bare Cu(100), ordered monolayer of the thiol C12H23F3S (R-SH → RS* + ½ H2, R = 12,12,12-trifluorododecyl), 3.94 molecules per nm², 1 per cell; rev-vdW-DF2 (remark: without the metal adatoms that real thiolates bind); number of gauche defects in the tails 0 per cell; mean molecule–substrate bond count 4 per molecule; avg. bond length, adsorbate S to substrate Cu 2.40 angstrom
bare Cu2O(111), ordered monolayer of the amine C12H27N (R-NH2 → RNH2*, R = dodecyl), 3.23 molecules per nm², 1 per cell; rev-vdW-DF2 (remark: a non-stoichiometric surface may be more stable; includes a rearrangement of the surface); number of gauche defects in the tails 0 per cell; mean molecule–substrate bond count 1 per molecule; length of the bond between the molecule's nitrogen atom and the surface copper atom 1.94 angstrom
(110) face of bare tungsten, ordered monolayer of the phosphonic acid C12H24F3O3P (R-PO(OH)2 → RPO3H* + ½ H2, R = 12,12,12-trifluorododecyl), 3.54 molecules per nm², 1 per cell; rev-vdW-DF2; number of gauche defects in the tails 0 per cell; mean molecule–substrate bond count 2 per molecule; avg. bond length, adsorbate O to substrate W 2.15 angstrom
bare monoclinic HfO2(001), ordered monolayer of the alcohol C12H26O (R-OH → RO* + H*, R = dodecyl, H* on a surface anion), 2.53 molecules per nm², 2 per cell; rev-vdW-DF2 (remark: includes a rearrangement of the surface); number of gauche defects in the tails 0 per cell; mean molecule–substrate bond count 1.5 per molecule; avg. bond length, adsorbate O to substrate Hf 2.09 angstrom
(110) face of bare tantalum, ordered monolayer of the thiol C12H26S (R-SH → RS* + ½ H2, R = dodecyl), 5.21 molecules per nm², 2 per cell; rev-vdW-DF2; number of gauche defects in the tails 0 per cell; mean molecule–substrate bond count 3.5 per molecule; avg. bond length, adsorbate S to substrate Ta 2.59 angstrom
(0001) face of bare cobalt, ordered monolayer of the phosphonic acid C11H25O3P (R-PO(OH)2 → RPO3H* + ½ H2, R = undecyl), 3.81 molecules per nm², 1 per cell; rev-vdW-DF2; number of gauche defects in the tails 0 per cell; mean molecule–substrate bond count 3 per molecule; avg. bond length, adsorbate O to substrate Co 2.12 angstrom
(110) face of bare molybdenum, ordered monolayer of the alkyne C20H38 (R-C≡CH → RCC* + ½ H2, R = octadecyl), 4.77 molecules per nm², 1 per cell; rev-vdW-DF2; number of gauche defects in the tails 0 per cell; mean molecule–substrate bond count 6 per molecule; avg. bond length, adsorbate C to substrate Mo 2.22 angstrom
bare rutile TiO2(110), ordered monolayer of the thiol C12H26S (R-SH → RS* + H*, R = dodecyl, H* on a surface anion), 3.49 molecules per nm², 2 per cell; rev-vdW-DF2 (remark: sensitive to the slab's thickness; protons moved, so the layer isn't quite the equation's product); number of gauche defects in the tails 0 per cell; mean molecule–substrate bond count 1 per molecule; avg. bond length, adsorbate S to substrate Ti 2.62 angstrom
bare monoclinic ZrO2(-111), ordered monolayer of the alcohol C12H26O (R-OH → RO* + H*, R = dodecyl, H* on a surface anion), 2.25 molecules per nm², 1 per cell; rev-vdW-DF2; number of gauche defects in the tails 0 per cell; mean molecule–substrate bond count 1 per molecule; length of the bond between the molecule's oxygen atom and the surface zirconium atom 2.00 angstrom
pristine m-WO₃(001), ordered monolayer of the phosphonic acid C10H6F17O3P (R-PO(OH)2 → RPO3H* + H*, R = 1H,1H,2H,2H-perfluorodecyl, H* on a surface anion), 1.84 molecules per nm², 1 per cell; rev-vdW-DF2 (remark: protons moved, so the layer isn't quite the equation's product); number of gauche defects in the tails 0 per cell; mean molecule–substrate bond count 1 per molecule; length of the bond between the molecule's oxygen atom and the surface tungsten atom 2.14 angstrom
bare (100) surface of TiN, ordered monolayer of the phosphonic acid C11H25O3P (R-PO(OH)2 → RPO3H* + ½ H2, R = undecyl), 4.48 molecules per nm², 2 per cell; rev-vdW-DF2; number of gauche defects in the tails 0 per cell; mean molecule–substrate bond count 2 per molecule; avg. bond length, adsorbate O to substrate Ti 2.07 angstrom
pristine (0001) face of the α polymorph of Al₂O₃, ordered monolayer of the phosphonic acid C4H11O3P (R-PO(OH)2 → RPO3H* + H*, R = butyl, H* on a surface anion), 2.56 molecules per nm², 1 per cell; rev-vdW-DF2 (remark: protons moved, so the layer isn't quite the equation's product; includes a rearrangement of the surface); number of gauche defects in the tails 0 per cell; mean molecule–substrate bond count 3 per molecule; avg. bond length, adsorbate O to substrate Al 1.82 angstrom
α-cristobalite SiO2(101) with 4.9 single silanols per nm², ordered monolayer of the aminosilane C8H21NSi (O-H* + R-SiMe2(NMe2) → O-SiMe2R* + HNMe2, R = butyl), 2.45 molecules per nm², 2 per cell; rev-vdW-DF2; number of gauche defects in the tails 0 per cell; mean molecule–substrate bond count 1 per molecule; avg. bond length, adsorbate Si to substrate O 1.69 angstrom
bare Pt(111), ordered monolayer of the thiol C18H38S (R-SH → RS* + ½ H2, R = octadecyl), 5 molecules per nm², 1 per cell; rev-vdW-DF2; number of gauche defects in the tails 0 per cell; mean molecule–substrate bond count 3 per molecule; avg. bond length, adsorbate S to substrate Pt 2.51 angstrom
(0001) face of bare ruthenium, ordered monolayer of the alkyne C20H38 (R-C≡CH → RCC* + ½ H2, R = octadecyl), 3.97 molecules per nm², 1 per cell; rev-vdW-DF2; number of gauche defects in the tails 0 per cell; mean molecule–substrate bond count 6 per molecule; avg. bond length, adsorbate C to substrate Ru 2.18 angstrom